Calculated properties

orthorhombic Pb2HgSe3 in Immm, No. 71
functional: DFT-PBEsol
DOS within ~0.2 eV of EF: 0.177 states/eV per atom

monoclinic Co2NiCu in P2_1/m, No. 11, uniaxial [100] strain of -1.5%
functional: DFT-HSE06
remark: doubtful: the cells may be in different spin or electronic states, so their differences needn't come from the stated change
DOS within ~0.2 eV of EF: 0.247 states/eV per atom
near-EF spin polarization: -19.09 %
largest on-site spin moment: 2.091 Bohr magnetons

orthorhombic TiNi3 in Pmmn, No. 59
functional: EV93
DOS within ~0.2 eV of EF: 0.502 states/eV per atom

6R-TaSe2 in R3m, No. 160, biaxial ε∥ = -1%, (0001) plane
functional: HSE06+D3(BJ)
DOS within ~0.2 eV of EF: 0.480 states/eV per atom

tetragonal CeIrAl4Ge2 in P4/mmm, No. 123
functional: DFT-r2SCAN
remark: doubtful: the average over energy may be far from the value at the Fermi level itself, and can even change the other way
DOS within ~0.2 eV of EF: 0.704 states/eV per atom

Ta2Ni in I4/mmm
functional: MS0
DOS within ~0.2 eV of EF: 0.896 states/eV per atom
average band velocity magnitude at EF: 4.025 10⁵ m/s

orthorhombic SrAuO2 in Cmmm, No. 65
functional: GAM
DOS within ~0.2 eV of EF: 0.141 states/eV per atom

monoclinic ZnV2Se4 in C2/m, No. 12, biaxial ε∥ = +0.5%, (001) plane
functional: DFT (LDA)
DOS within ~0.2 eV of EF: 0.535 states/eV per atom

hexagonal W2N3
functional: r2SCAN+D3(BJ)-ATM+SOC
DOS within ~0.2 eV of EF: 0.367 states/eV per atom

CoPt7 in Fm-3m, +2% biaxial strain in the (001) plane, other dimensions held
functional: DFT-HSE06
remark: doubtful
DOS within ~0.2 eV of EF: 0.521 states/eV per atom
strain energy Es: 19.04 meV/atom
average in-plane stress (tensile positive): 9.657 GPa

TiCr5Ga2 in P-4m2, +3% uniaxial strain along [100]
functional: DFT-HSE06
DOS within ~0.2 eV of EF: 0.373 states/eV per atom

tetragonal Pb3CdSe4 in P4/mmm, No. 123
functional: WC
DOS within ~0.2 eV of EF: 0.025 states/eV per atom